Calculated properties

Zr₃Hf₂TiGe₂Si [Amm2] / DFT (r2SCAN) / mean distance from Hf to its 12 nearest neighbours: 3.014 Å